1. Sn$_{3}$BaO$_{4}$ [P$\bar{6}$2c, No. 190]: DD-RSH-CAM with spin-orbit coupling calculated energy band gap 2.97 eV
2. NaAuTe [P63/mmc], (11-24) surface: DFT-r2SCAN specific surface energy 0.21 J m-2